crystal	symmetry	case	functional	result	measured
fcc copper	-	-	CHGNet 0.3.0 (machine-learned potential)	longitudinal speed of sound in a polycrystal 4.879 km/s; transverse speed of sound in a polycrystal 1.867 km/s; elastic Debye temperature 276.7 K	longitudinal speed of sound = 4.6 km/s (plate (bulk) velocity), transverse speed of sound = 2.27 km/s (298 K), Debye temperature = 315 K (3-layer polytype, calorimetric, Debye curve fitted where Cm = half of 3R)
tetragonal PbTiO2S	P4/mmm, #123	at 2.5 GPa	PET-OMat-S (machine-learned potential)	lowest optical phonon at the zone centre (negative if imaginary) -311.5 cm⁻¹	-